DFT results

## TaNb<sub>2</sub>VN (No. 123)
r²SCAN results
wavelength of the reflectance dip: 390 nm
reflectivity at the dip: 48 %

## EuNi<sub>5</sub>In (No. 166)
r²SCAN results
ω<sub>p</sub>: 2.80 eV
Fermi-surface rms average of v<sub>F</sub>: 2.07 ×10⁵ m/s
figure of merit ρ<sub>0λ</sub>: 15.7 ×10⁻¹⁶ Ω m²
min. plasma freq.: 2.22 eV
ħω_p (max): 3.05 eV
best-axis ρλ: 13.5 ×10⁻¹⁶ Ω m²

## BaEuAg<sub>2</sub>Te<sub>2</sub>F<sub>2</sub> (No. 99)
r²SCAN results
calculated minimum direct band gap: 0.56 eV
calculated band gap including spin-orbit coupling: 0.25 eV

## KAgHfSeS<sub>2</sub> (No. 11)
r²SCAN results
electric field gradient V<sub>zz</sub> at K: -0.90 ×10²¹ V/m²
asymmetry parameter of the electric field gradient at K: 0.83
K quadrupolar coupling constant C<sub>Q</sub> (absolute value): 1.31 MHz
highest K NQR frequency: 0.725 MHz
electric field gradient V<sub>zz</sub> at Ag: -1.20 ×10²¹ V/m²
asymmetry parameter of the electric field gradient at Ag: 0.15

## Lu<sub>2</sub>SeS<sub>2</sub> (No. 71)
r2SCAN+rVV10 results
splitting of the top two valence bands: 0.05 eV

## Ca<sub>2</sub>RuO<sub>4</sub> (No. 139)
r²SCAN results
width of the energy range where the principal components of Re ε differ in sign: 0.89 eV
⟨ε<sub>2</sub>^inter⟩ (800–2500 nm): 0.27

## Tc<sub>2</sub>N (No. 194)
r²SCAN results
ω<sub>p</sub>: 5.37 eV
Fermi-surface rms average of v<sub>F</sub>: 5.09 ×10⁵ m/s
figure of merit ρ<sub>0λ</sub>: 9.19 ×10⁻¹⁶ Ω m²
min. plasma freq.: 5.36 eV
ħω_p (max): 5.39 eV
best-axis ρλ: 9.14 ×10⁻¹⁶ Ω m²

## CaZr<sub>4</sub>Zn<sub>5</sub> (No. 123)
r²SCAN results
mean Bader charge on calcium atoms: 1.28 e
mean Bader charge on zirconium atoms: 1.11 e
mean Bader charge on zinc atoms: -1.14 e

## CaYIO<sub>6</sub> (No. 163)
r2SCAN shifted to the HSE06 gap results
static refractive index n(0): 1.81
optical permittivity ε<sub>opt</sub>: 3.26
n(589 nm): 1.83
birefringence Δn at long wavelengths: 0.077
optical birefringence at 589 nm: 0.081
V-number: 46

## ordered Mg<sub>0.5</sub>Zn<sub>0.5</sub>Al<sub>7</sub> (No. 38)
r²SCAN results
N(E<sub>F</sub>): 0.36 per eV per atom

## Y3Se4 (C2/m)
r2SCAN+rVV10 results
Y 4d partial density of states at the Fermi level per eV per Y atom: 0.68
Se 4p partial density of states at the Fermi level per eV per Se atom: 0.049

## Mg<sub>8</sub>Rh<sub>2</sub>Pd (No. 12)
r²SCAN results
shortest Mg–Rh distance: 2.66 angstrom
shortest Mg–Pd distance: 2.75 angstrom

## 1T-RhTe<sub>2</sub> (No. 164)
r2SCAN+rVV10 results
ω<sub>p</sub>: 5.33 eV
Fermi-surface rms average of v<sub>F</sub>: 7.01 ×10⁵ m/s
figure of merit ρ<sub>0λ</sub>: 12.8 ×10⁻¹⁶ Ω m²
min. plasma freq.: 4.31 eV
ħω_p (max): 5.78 eV
best-axis ρλ: 11.0 ×10⁻¹⁶ Ω m²

## V<sub>4</sub>Ga<sub>3</sub>Al<sub>2</sub> (No. 12)
r²SCAN results
cell volume per atom: 14 Å^3/atom

## W<sub>2</sub>Rh (No. 139)
r²SCAN results
ω<sub>p</sub>: 5.94 eV
Fermi-surface rms average of v<sub>F</sub>: 7.72 ×10⁵ m/s
figure of merit ρ<sub>0λ</sub>: 11.1 ×10⁻¹⁶ Ω m²
min. plasma freq.: 5.45 eV
ħω_p (max): 6.17 eV
best-axis ρλ: 10.2 ×10⁻¹⁶ Ω m²

## Sr2Pt4ZnSn3 (P-4m2)
r²SCAN results
ω<sub>p</sub>: 4.43 eV
Fermi-surface rms average of v<sub>F</sub>: 5.81 ×10⁵ m/s
figure of merit ρ<sub>0λ</sub>: 15.5 ×10⁻¹⁶ Ω m²
min. plasma freq.: 3.39 eV
ħω_p (max): 4.87 eV
best-axis ρλ: 12.7 ×10⁻¹⁶ Ω m²

## Cu<sub>3</sub>(TeO<sub>3</sub>)<sub>2</sub>F<sub>2</sub> (No. 12)
r2SCAN+U+rVV10 results
Cu spin moment magnitude (with SOC): 0.72 μB

## BaCu<sub>5</sub>In (No. 119)
r²SCAN results
rigidity modulus: 19.7 GPa
elastic modulus (E): 54.2 GPa
Poisson's ratio: 0.38
mass per unit volume: 7.84 g/cm^3
modulus of hydrostatic compression: 74.2 GPa
universal elastic anisotropy (A<sub>U</sub>): 2.2

## WMoB (No. 69)
r²SCAN results
ω<sub>p</sub>: 5.84 eV
Fermi-surface rms average of v<sub>F</sub>: 5.18 ×10⁵ m/s
figure of merit ρ<sub>0λ</sub>: 8.12 ×10⁻¹⁶ Ω m²
min. plasma freq.: 5.50 eV
ħω_p (max): 6.32 eV
best-axis ρλ: 7.00 ×10⁻¹⁶ Ω m²

## Sr2MnHfO6 (P4/mmm)
r2SCAN+U results
energy separation to the next valence band of the same spin: 0.01 eV

## 3R-WSe<sub>2</sub>
r2SCAN+rVV10 shifted to the HSE06 gap results
refractive index at 589 nm (E ⊥ c): 4.63
refractive index along the c axis at 589 nm: 3.22
experiment: WSe2 (2H, P63/mmc): refractive index = 4.35 (single crystal, in the basal plane, 298 K, long-wavelength limit, interference fringes); WSe2 (P63/mmc): refractive index = 4.5

## Nb<sub>4</sub>GaC<sub>2</sub> (No. 166)
r²SCAN results
shortest Nb–C distance: 2.18 angstrom
shortest Nb–Ga distance: 2.84 angstrom

## Sr₂CoWO₆ (strontium cobalt tungstate) (#2)
r2SCAN+U results
Co quadrupolar coupling constant C<sub>Q</sub> (absolute value): 103 MHz
highest Co NQR frequency: 22.0 MHz
electric field gradient V<sub>zz</sub> at W: 1.88 ×10²¹ V/m²
asymmetry parameter of the electric field gradient at W: 0.48

## Rb3KMg2H8 (P-3m1)
r²SCAN results
splitting of the top two valence bands: 0.23 eV

## Pt<sub>6</sub>TlSn (No. 123)
r²SCAN results
electric field gradient V<sub>zz</sub> at Tl: 3.68 ×10²¹ V/m²
asymmetry parameter of the electric field gradient at Tl: 0.00
electric field gradient V<sub>zz</sub> at Sn: -1.81 ×10²¹ V/m²
asymmetry parameter of the electric field gradient at Sn: 0.00

## ordered YTa<sub>0.5</sub>Nb<sub>0.5</sub>Ge (No. 115)
r²SCAN results
average Bader volume of Y: 17.4 Å^3
average Bader volume of Ta: 18.9 Å^3
average Bader volume of Nb: 17.6 Å^3
average Bader volume of Ge: 27.9 Å^3

## NaAc<sub>2</sub>InTe<sub>4</sub> (No. 10)
r2SCAN+rVV10 results
splitting of the top two valence bands: 1.35 eV

## CaB<sub>3</sub>O<sub>3</sub>(OH)<sub>5</sub>·H<sub>2</sub>O (No. 2)
HSE06 results
calculated minimum direct band gap: 7.58 eV
calculated band gap including spin-orbit coupling: 7.58 eV

## NiWO<sub>4</sub> (No. 12)
r2SCAN+U results
mean Bader charge on nickel atoms: 1.42 e
mean Bader charge on tungsten atoms: 3.10 e
mean Bader charge on oxygen atoms: -1.13 e

## Bi<sub>2</sub>MnBr<sub>8</sub> (No. 12)
r2SCAN+U+rVV10 results
Mn magnetic moment: 4.55 μB

## SrZnO2 (Pna21)
r²SCAN results
average Bader volume of Sr: 18.5 Å^3
average Bader volume of Zn: 11.6 Å^3
average Bader volume of O: 16.3 Å^3

## La<sub>2</sub>PdPt<sub>3</sub>Al<sub>4</sub> (No. 115)
r²SCAN results
reflectivity (450 nm): 49 %
reflectivity (550 nm): 55 %
reflectivity (633 nm): 60 %
reflectivity (650 nm): 62 %